{"formula": "intermetallic HfZrW2Nb2", "sg": "Imm2", "case": "in the unit cell of HfZrW2Mo2", "xc": "revTPSS", "density of states within about 0.2 eV of the Fermi level [states/eV per atom]": 0.821}
{"formula": "SrGa2 (strontium digallide)", "sg": "P6/mmm", "case": "-4.5% uniaxial deformation along [1-100], cell otherwise fixed", "xc": "r²SCAN", "lowest optical phonon at the zone centre (negative if imaginary) [cm⁻¹]": 69.06}
{"formula": "Li2GaAlO4 (lithium gallium aluminum oxide)", "sg": "C2/m", "xc": "r²SCAN", "formation energy [eV per atom]": -2.57}
{"formula": "intermetallic SrCrGa3", "sg": "P21/m", "xc": "GGA-PBE", "lattice constant a [Å]": 6.212, "lattice constant b [Å]": 6.106, "lattice constant c [Å]": 6.316, "β of the conventional cell [°]": 116.3}